First-principles data

HSE06 run on Ga3Al2BAs6 in P1, Cd substituting for Al (Cd_Al) (site 1 of 2), 1 in 4 finished: substitutional energy = 1.90 eV
r²SCAN run on RuRhCoNi2 in Cm finished: formation energy per atom = 0.09 eV atom⁻¹
r²SCAN run on HfZrCoAs, thin (100)-oriented layer, about 10 Å thick (on the ordered crystal's own axes) finished: work function = 4.06 eV
r²SCAN run on BaSr2Ti3O9 in P-3m1, neutral O vacancy defect (Vac_O) (site 2 of 2), 30-atom cell, from the pure elements finished: E_form = 5.84 eV
PBEsol run on Ti2SnN in P63/mmc (remark: without LO-TO splitting) finished: highest Γ-point phonon frequency = 595 cm⁻¹
r²SCAN run on LuCuZnAs2 in P3m1 finished: unit-cell parameter a = 4.053 angstrom, lattice constant c = 6.645 angstrom, density ρ = 7.968 g/cc, mean nearest-neighbour (NN) spacing = 2.540 angstrom, closest atom–atom distance = 2.463 angstrom
revPBE0 run on Cs2MgCl4 in I4/mmm finished: Hill-averaged shear modulus GH = 7.99 GPa, Young's modulus (Voigt–Reuss–Hill average) = 20.25 GPa, elastic constant C11 = 28.74 GPa, elastic constant C12 = 8.98 GPa, elastic constant C13 = 7.93 GPa, elastic constant C33 = 23.86 GPa
HSE06 run on Pd5Au4Ag2 in P-1, (010) surface, 9.6 Å film finished: computed band-gap energy = 0.00 eV
LDA run on Ag7Cu2 in C2/m, (100) slab, 17.3 Å film finished: computed band-gap energy = 0.00 eV
N12 run on potassium trifluorostannate(II) (KSnF3) in R-3, O substituting for F (O_F), 8.33% O finished: total spin moment ms of the cell = 1 Bohr magnetons, maximum local spin moment = 0.317 Bohr magnetons
PBEsol run on Y3Pd2 in P4/mbm, (100) slab, 7.7 Å film finished: work function = 3.34 eV
r²SCAN run on AlICl6 in P21, Te substituting for Cl (Te_Cl) (site 6 of 6), 1 in 24 finished: computed largest eigenvalue gap in the neighborhood of the Fermi level = 1.193 eV, computed occupied-unoccupied gap = 1.193 eV
DD-r2SCANH run on ZnGa2S4 in P-42m, As substituting for S, 1 in 16 finished: computed largest eigenvalue gap in the neighborhood of the Fermi level = 2.178 eV, computed occupied-unoccupied gap = 2.178 eV, total spin moment ms of the cell = 1 Bohr magnetons, maximum local spin moment = 0.435 Bohr magnetons
PET-OMat-S (machine-learned potential) run on TaPd5Al4 in P4/mmm finished: elastic constant C44 = 89.23 GPa, Hill-averaged Poisson ratio = 0.369, polycrystalline longitudinal elastic wave velocity vl = 4.880 km s⁻¹, transverse elastic wave velocity in the polycrystal = 2.225 km s⁻¹, Debye temperature (elastic) = 303.4 K
optPBE-vdW run on Fr2HgF2Cl2 in I4/mmm, (100) slab, 9.9 Å film finished: electron affinity χ = 3.18 eV
HSE06 run on Cu5In in Cmmm, (100) surface, 7.6 Å film (remark: doubtful) finished: mean density of states in a window of roughly ±0.2 eV centred on EF = 0.260 states/eV per atom
r²SCAN run on Y5InSe4 in I4/m, (001) slab, 8.7 Å film finished: surface energy γ = 0.63 J/m2
optB88-vdW run on Pd2NiTe6 in C2/m finished: mean density of states in a window of roughly ±0.2 eV centred on EF = 0.509 states/eV per atom
HISS run on ordered AuBr0.5I0.5, Cl substituting for I (Cl_I) in a sheet, 1 in 9 finished: computed largest eigenvalue gap in the neighborhood of the Fermi level = 3.318 eV, computed occupied-unoccupied gap = 3.318 eV
PBEsol run on BaAu3Ge in C2/m, Ni substituting for Au (4-fold site), 1 in 18 finished: mean density of states in a window of roughly ±0.4 eV centred on EF = 0.395 states/eV per atom
PBEsol run on InSn3 in I4/mmm, Ag substituting for In (Ag_In), 1 in 9 finished: mean density of states in a window of roughly ±0.4 eV centred on EF = 0.512 states/eV per atom
PBEsol run on CaPt2GaSi in P4/nmm, (100) surface, 8.3 Å film finished: work function = 3.98 eV
r2SCAN+rVV10 run on Al3PAsSb in C222, neutral antisite P on the As sublattice (P_As), 72-atom cell, from the pure elements (remark: doubtful: it includes the strain energy of another functional's geometry) finished: E_form = -0.13 eV
LDA run on alpha-triniobium octabromide finished: mean density of states in a window of roughly ±0.4 eV centred on EF = 0.255 states/eV per atom